Calculations on URbO3Cl (space group P21/m) with HSE yield a theoretical smallest valence-to-conduction band gap at the same k-point of 3.834 eV.
Calculations on RbBrCl2 (space group R-3m) (+1% biaxial strain in the (0001) plane) with RS-DDH yield a theoretical smallest valence-to-conduction band gap at the same k-point of 5.348 eV.
With HSE, we obtain for Zr3Pt4Sb4 (space group I-42m) a theoretical smallest valence-to-conduction band gap at the same k-point of 1.912 eV and a directional harmonic mean hole mass ⟨1/mh*⟩⁻¹ of 0.476 m_e.
With GGA-PBEsol, we obtain for Mg4Rb2Cs2Sb3As (space group I4mm) (cell parameters taken from Cs2K2Mg4Sb3As) a theoretical smallest valence-to-conduction band gap at the same k-point of 1.128 eV.
With GW (G₀W₀@r2SCAN), we obtain for ordered Sn0.25Si0.75O2 (space group Cmmm) a theoretical smallest valence-to-conduction band gap at the same k-point of 6.181 eV.
With HSE06@PBE, we obtain for GeSi13 (space group Cm) a theoretical smallest valence-to-conduction band gap at the same k-point of 1.343 eV.
With r2SCAN+D3(BJ), we obtain for C12H8O2S (space group C2/c) (at 1.5 GPa) a theoretical smallest valence-to-conduction band gap at the same k-point of 2.913 eV.
Calculations on BaYCuTe3 (space group Cmcm) with B3PW91 yield a theoretical smallest valence-to-conduction band gap at the same k-point of 1.971 eV and a median energy of optical transitions of 5.399 eV.
Calculations on BZO (space group I4/mcm) (shear strain of +4.5% between the [110] and [001] directions) with vdW-DF3-opt1 yield a theoretical smallest valence-to-conduction band gap at the same k-point of 3.028 eV. Experimentally, unstrained BaZrO3 (cubic perovskite, Pm-3m) has a smallest direct gap of 5.3 eV (Gamma-Gamma).
Calculations on GaInK2Sb2 (space group Cm) with LAK yield a theoretical smallest valence-to-conduction band gap at the same k-point of 0.408 eV.
Calculations on C20H14S2 (space group P21/c) (under 3 GPa pressure) with GLLB-SC yield a theoretical smallest valence-to-conduction band gap at the same k-point of 1.509 eV.
With ωB97X, we obtain for Cs2TaOBr5 (space group I4mm) (at 3 GPa) a theoretical smallest valence-to-conduction band gap at the same k-point of 7.711 eV.
Calculations on CClN (space group I4mm) (under 4.5 GPa pressure) with BLYP+D3 yield a theoretical smallest valence-to-conduction band gap at the same k-point of 4.095 eV.
With evGW0@r2SCAN, we obtain for Be3Hg2Se3Te2 (space group Cm) (-1% [010] uniaxial strain) a theoretical smallest valence-to-conduction band gap at the same k-point of 1.508 eV.
With DFT-LDA, we obtain for C7H8O2Te (space group P-1) (under 2 GPa pressure) a theoretical smallest valence-to-conduction band gap at the same k-point of 1.621 eV.
Calculations on C3H6N8 (space group P-1) (under 0.5 GPa pressure) with HSE06+D3(BJ) yield a theoretical smallest valence-to-conduction band gap at the same k-point of 5.329 eV.